Task: estimate the HSE06 on r2SCAN+rVV10 geometries result for the 180° (100) wall between ferroelectric domains of Pca21 orthorhombic Hf0.5Zr0.5O2 (with the tetragonal pattern kept and the polar layers in register, cations ordered in planes that alternate along c) (remark: not checked against measurements; the cell's two walls differ).
Answer: DW energy 197.1 mJ/m² and domain-wall migration barrier for a one-step move of the whole wall, oxygen crossing the cation plane 924.3 mJ/m²

Q: What does HSE06 on r2SCAN+rVV10 geometries give for the 180° (100) wall between ferroelectric domains of Pca21 orthorhombic HfO2 (ε_biaxial = +1% in the plane perpendicular to the polar axis, tetragonal pattern preserved, polar layers in register) (remark: not checked against measurements)?
A: The DW energy is 190.7 mJ/m² and the domain-wall migration barrier for a one-step shift of the whole wall, with O staying in its cation tetrahedron is 127.5 mJ/m².

Q: What does r2SCAN+rVV10 give for the 180-degree domain wall on (10-10) in R3c-phase LiTaO3 (180° X wall, ε_xx = ε_yy = +2%, z ∥ polar axis) (remark: not checked against measurements; the cell's two walls differ)?
A: The DW energy is 80.3 mJ/m², the barrier to domain-wall propagation by one step, whole wall moving together is 9.5 mJ/m² and the electric field at which the barrier to whole-wall motion vanishes at 0 K is 1.4 MV/cm.

Task: estimate the HSE06 on r2SCAN+rVV10 geometries result for the 180° wall between polar domains on the (11-20) plane of wurtzite ZnO (inversion domain boundary of armchair type, -3% equibiaxial strain ⊥ c) (remark: not checked against measurements).
Answer: DW energy 196.6 mJ/m² and barrier to domain-wall propagation by one step, whole wall moving together 187.6 mJ/m²

Q: What does HSE06 on r2SCAN+rVV10 geometries give for the 180° (010) wall between ferroelectric domains of Pca21 orthorhombic ZrO2 (tetragonal displacement pattern conserved, zero shift between polar layers, (ε_a, ε_b) = (0%, -3%) perpendicular to P) (remark: not checked against measurements)?
A: The DW energy is 358.2 mJ/m² and the domain-wall migration barrier for a one-step shift of the whole wall, with O staying in its cation tetrahedron is 15.5 mJ/m².

Task: estimate the r2SCAN+rVV10 result for the 180° wall between polar domains on the (10-10) plane of wurtzite InN (zigzag polarity-inversion boundary (IDB*), -4% strain along both axes perpendicular to the polar axis) (remark: not checked against measurements; one structure has almost no gap).
Answer: DW energy 279.5 mJ/m² and barrier to domain-wall propagation by one step, whole wall moving together 577.9 mJ/m²

Q: What does HSE06 on r2SCAN+rVV10 geometries give for the 180° domain wall on (11-20) in wurtzite Al0.833Sc0.083B0.083N (the armchair inversion boundary, one random arrangement of 240 sites) (remark: not checked against measurements)?
A: The DW energy is 236 mJ/m² and the average domain wall migration barrier per unit area for a one-step advance of a flat wall is 227 mJ/m².

Q: What does LDA on r2SCAN+rVV10 geometries give for the 180° wall between polar domains on the (31-40) plane of wurtzite AlN (an IDB* broken by a kink at every 3.5 cells, which steps forward by shifting these kinks along, with both directions across the polar axis strained by -2%) (remark: not checked against measurements)?
A: The DW energy is 327.4 mJ/m² and the barrier to domain-wall propagation by one step, whole wall moving together is 177.3 mJ/m².